First-principles data

Compound  Symmetry  System  Method  Result
MoIr  Pm-3m  -  DFT-PBE  electronic density of states near the Fermi level (within about 0.2 eV) 1.985 states/eV per atom; average Fermi velocity 3.912 10⁵ m/s; energy per atom referenced to the P-3m1 structure 206.3 meV/atom
rhombohedral Ga2CO  R-3m, #166  -  TPSS  electronic density of states near the Fermi level (within about 0.2 eV) 0.130 states/eV per atom
Sc5N4P  C2/m  -1% uniaxial strain along [010]  LDA (VWN)  electronic density of states near the Fermi level (within about 0.2 eV) 0.087 states/eV per atom
hexagonal TiMoTe4  P-6m2, #187  +0.75% shear, axes [1-100] and [11-20]  rev-vdW-DF2  electronic density of states near the Fermi level (within about 0.2 eV) 0.339 states/eV per atom; strain energy per atom 0.137 meV/atom; shear stress 0.220 GPa